{"formula": "zincblende InP", "case": "antisite In on the P sublattice, most favourable atomic arrangement for each defect charge", "xc": "DD-r2SCAN", "remark": "the spin is unsure", "transition level above valence band (+1/0) [eV]": 0.73, "pressure coefficient of the transition level's height above the valence band (+1/0) [meV/GPa]": -10, "pressure coefficient of the transition level's depth below the conduction band (+1/0) [meV/GPa]": 97}
{"formula": "ZrC", "sg": "Fm-3m", "case": "Sn diffusing by the vacancy mechanism, Zr-site species + V_Zr pair, chemical-potential range cut off by elemental precipitation or spontaneous vacancies, stability against other compounds not imposed", "xc": "RPBE on r2SCAN geometries", "remark": "the same calculation in r2SCAN missed its lab check; a lower path may be missing; diffusion in real samples may be far faster", "activation energy of diffusion with equilibrium vacancies (Zr-rich) [eV]": 9.57, "activation energy of diffusion with equilibrium vacancies (C-rich) [eV]": 8.69}
{"formula": "amorphous InZnO_x (In/Zn = 1/5)", "case": "O atom (neighbours Zn at 1.98 Å (which has 4 O), In at 2.05 Å (4 O), In at 2.07 Å (5 O); 2.35 Å from the defect) at an O vacancy (charge +2; the missing O was bonded to 2 In and 2 Zn; nearest metals In at 2.4 Å, In at 2.5 Å, Zn at 2.6 Å, Zn at 2.6 Å and Zn at 3.4 Å), spectrum broadened by 1 eV, photon energies calibrated using the experimental ZnO peak", "xc": "r2SCAN with half a core hole", "remark": "such values missed their lab check; a learned potential made the glass", "onset of the O K-edge absorption (where the cross-section reaches 0.25 Mb) [eV]": 531.11, "centroid of the O K-edge absorption (over 528 to 548 eV) [eV]": 538.24, "peak energy of the O K-edge absorption (1st of 3 peaks) [eV]": 532.7, "peak energy of the O K-edge absorption (2nd of 3 peaks) [eV]": 535.8, "peak energy of the O K-edge absorption (3rd of 3 peaks) [eV]": 541.0}
{"formula": "rocksalt MgO", "case": "Re at the Mg position, most favourable atomic arrangement for each defect charge", "xc": "DD-r2SCAN", "remark": "the supercell may bias an open shell's anisotropy; not checked against measurements", "lowest principal value of the elastic dipole (positive if it expands the crystal) (charge +1, Fermi level at the valence band top) [eV]": 3.1, "middle principal value of the elastic dipole (positive if it expands the crystal) (charge +1, Fermi level at the valence band top) [eV]": 5.0, "highest principal value of the elastic dipole (positive if it expands the crystal) (charge +1, Fermi level at the valence band top) [eV]": 5.0}
{"formula": "diamond (Fd-3m) with Te on 1.56% of the C sites (2.8×10²¹ cm⁻³)", "case": "periodic array of neutral dopants, at the undoped r2SCAN lattice, site symmetry 3m, no spin-orbit coupling", "xc": "HSE06 on r2SCAN geometries", "remark": "not checked against measurements; another form is close in energy, and other methods may prefer it; the conduction band edge is ill-defined", "shift on doping of the lowest level into which the conduction band edge splits [eV]": -1.271, "spectral weight of the lowest level into which the conduction band edge splits [%]": 23, "shift on doping of the second-lowest level into which the conduction band edge splits [eV]": -0.181, "spectral weight of the second-lowest level into which the conduction band edge splits [%]": 46, "shift on doping of the third-lowest level into which the conduction band edge splits [eV]": 0.045, "spectral weight of the third-lowest level into which the conduction band edge splits [%]": 22}
{"formula": "Si3Ge (P-4m2) with Te on 1.04% of the Si sites (3.8×10²⁰ cm⁻³)", "case": "ordered alloy, periodic array of neutral dopants, site beside 2 Si and 2 Ge, at the undoped r2SCAN lattice, site symmetry mm2, no spin-orbit coupling", "xc": "r²SCAN", "remark": "not checked against measurements; another form is close in energy, and other methods may prefer it", "shift of the valence band edge on doping (aligned at the host's cores) [eV]": -0.044, "spectral weight kept by the valence band edge [%]": 98, "share of the valence band edge on Te [%]": 1.1, "shift of the conduction band edge on doping (aligned at the host's cores) [eV]": -0.059, "spectral weight kept by the conduction band edge [%]": 97, "share of the conduction band edge on Te [%]": 2.6}
{"formula": "the reaction SiHOCH(CH3)2* → CH3CH(CH3)O* + SiH* on Si/Ti-terminated Ti5Si3(0001)", "xc": "harmonic transition-state theory on RPBE//rev-vdW-DF2", "remark": "the program warned about an electronic state; the barrier may be too low, as DFT didn't follow the whole path", "log10 of the forward rate constant in s⁻¹ (200 °C)": 10.3, "log10 of the forward rate constant in s⁻¹ (300 °C)": 10.8, "log10 of the forward rate constant in s⁻¹ (400 °C)": 11.2, "log10 of the backward rate constant in s⁻¹ (300 °C, per site at unit coverages)": 5.2}
{"formula": "c-BN", "case": "Y at the B position paired with the B vacancy, minimum-energy geometry along the jump path", "xc": "PBEsol", "remark": "not checked against measurements", "lowest principal value of the elastic dipole (positive if it expands the crystal) (charge -3, Fermi level at the valence band top) [eV]": 22.9, "middle principal value of the elastic dipole (positive if it expands the crystal) (charge -3, Fermi level at the valence band top) [eV]": 53.9, "highest principal value of the elastic dipole (positive if it expands the crystal) (charge -3, Fermi level at the valence band top) [eV]": 64.9}
{"formula": "oxygen vacancy with 2 adjacent Hf replaced by 2 La near the interface between amorphous HfO2 and amorphous In2O3", "case": "1.0 Å into the a-HfO2 from interface 1", "xc": "HISS", "remark": "one site in one model; a metastable level in HSE06; involves a charge at which the stack's own anions bond to each other; the same calculation in HSE06 missed its lab check", "transition level above valence band of amorphous In2O3 (+2/+1) [eV]": 2.39}
{"formula": "otherwise H-terminated Ge(001)-(2×1)", "case": "reaction SiH3Cl(g) → SiH3* + Cl* (dissociative adsorption; SiH3 goes to the Ge atom and Cl to the Sn atom) at the two atoms of one dimer (bare Ge and bare Sn), A = 2.56 nm² per surface cell", "xc": "transition-state theory on HSE06-D3(BJ)//r2SCAN+rVV10", "remark": "r2SCAN+rVV10 missed its lab check on barriers; a lower path may exist", "log10 of the rate of crossing the barrier in s⁻¹ (from the gas at 1 Torr, per free site, 300 °C)": 0.6, "log10 of the rate of crossing the barrier in s⁻¹ (from the gas at 1 Torr, per free site, 400 °C)": 0.8, "log10 of the rate of crossing the barrier in s⁻¹ (from the gas at 1 Torr, per free site, 500 °C)": 1.0, "log10 of the rate constant of crossing the barrier in s⁻¹ (from the adsorbed state, 300 °C)": 6.3, "log10 of the rate constant of crossing the barrier in s⁻¹ (from the adsorbed state, 400 °C)": 7.3, "log10 of the rate constant of crossing the barrier in s⁻¹ (from the adsorbed state, 500 °C)": 7.9}
{"formula": "amorphous indium gallium zinc oxide with an atomic ratio of In:Ga:Zn = 3:1:1", "case": "In atom (bonded to 5 O at 2.08 to 2.28 Å), pristine, quenched model 8", "xc": "HSE06 on r2SCAN geometries", "remark": "such values missed their lab check, which had only other elements; a learned potential made the glass", "quadrupole coupling C_Q of ¹¹⁵In [MHz]": 208}
{"formula": "hydroxylated α-phase Al2O3(0001) at 15.3 bridging OH per nm²", "case": "reaction O-H* + O-W(NtBu)2(NMe2)* → (O)2W(NtBu)2* + HNMe2 (later ligand exchange; following O-H* + W(NtBu)2(NMe2)2 → O-W(NtBu)2(NMe2)* + HNMe2; the grafted W is bonded to one O and two OH of the surface), in-plane supercell area of 1.37 nm²", "xc": "HSE06-D3(BJ)//r2SCAN+rVV10", "remark": "r2SCAN+rVV10 missed its lab check on barriers", "activation barrier [eV]": 0.12, "reverse barrier (from the adsorbed products) [eV]": 0.12}